Simulation summary

bilayer of GaSe-type Ga2SSe (Se-Ga-Ga-S from the bottom) on GaSe in AbbA BaaB stacking, stacking sequence read from the bottom up, capital letters denote anions, lattice-matched by strain
functional: r²SCAN+rVV10
remark: not checked against measurements
interlayer spacing between the facing atomic planes: 3.346 Å
electrostatic potential step (vacuum above minus below): -220.6 mV
interlayer shear mode of rigid layers: 13.0 cm-1
interlayer breathing mode of rigid layers: 25.7 cm-1
electron transfer from the lower layer to the upper: 0.04 ×10¹² cm⁻²

a bilayer of GaSe-type GaInTe2 (Te-In-Ga-Te from the bottom) on GaSe-type GaInTe2 (Te-Ga-In-Te from the bottom) in AbbA BccB stacking, sites lettered from the bottom, anions in capitals
functional: optB86b-vdW
remark: not checked against measurements; sensitive to the choice of valence shells
interlayer spacing between the facing atomic planes: 3.293 Å

antiparallel bilayer of MoGe2N4 in AbBcBbA CbBaBbC stacking, stacking written from the bottom layer up, anion sites capitalized
functional: r²SCAN+rVV10
interlayer spacing between the facing atomic planes: 2.959 Å
interlayer shear mode of rigid layers: 10.8 cm-1
interlayer breathing mode of rigid layers: 27.3 cm-1

bilayer of MoSiGeN4 (N-Ge-N-Mo-N-Si-N from the bottom) on MoSi2N4 in AbBcBbA BcCaCcB stacking, stacking sequence read from the bottom up, capital letters denote anions, lattice-matched by strain
functional: LDA
remark: not checked against measurements
interlayer spacing between the facing atomic planes: 2.904 Å
electrostatic potential step (vacuum above minus below): 701.9 mV
interlayer shear mode of rigid layers: 17.8 cm-1
interlayer breathing mode of rigid layers: 27.3 cm-1

a bilayer of ZrSSe (Se-Zr-S from the bottom) on ZrS2 in AbC AcB stacking, sites lettered from the bottom, anions in capitals, strained to a common lattice
functional: LDA
remark: not checked against measurements
interlayer spacing between the facing atomic planes: 2.891 Å
electrostatic potential step (vacuum above minus below): 140.2 mV
interlayer shear mode of rigid layers: 16.3 cm-1
interlayer breathing mode of rigid layers: 40.9 cm-1

bilayer ZnBr2 with CdI2-type layers in parallel AbC AbC registry, stacking written from the bottom layer up, anion sites capitalized
functional: r²SCAN+rVV10
interlayer spacing between the facing atomic planes: 3.293 Å
interlayer breathing mode of rigid layers: 27.9 cm-1

bilayer of GaSe-type Ga2SSe (Se-Ga-Ga-S from the bottom) on GaS in AbbA BaaB stacking, stacking sequence read from the bottom up, capital letters denote anions, lattice-matched by strain
functional: rev-vdW-DF2
remark: not checked against measurements; sensitive to the choice of valence shells
interlayer spacing between the facing atomic planes: 3.226 Å

bilayer of GaSe-type GaInS2 (S-In-Ga-S from the bottom) on SnS2 in AbC AccA stacking, stacking sequence read from the bottom up, capital letters denote anions, lattice-matched by strain
functional: LDA
remark: not checked against measurements
interlayer spacing between the facing atomic planes: 2.839 Å
electrostatic potential step (vacuum above minus below): 456.2 mV
interlayer shear mode of rigid layers: 18.8 cm-1
interlayer breathing mode of rigid layers: 32.0 cm-1

bilayer of H-MoSTe (S-Mo-Te from the bottom) in AbA BaB stacking, stacking written from the bottom layer up, anion sites capitalized
functional: optB86b-vdW
remark: not checked against measurements; rough, as the gap is nearly or fully closed; sensitive to the choice of valence shells
interlayer spacing between the facing atomic planes: 3.213 Å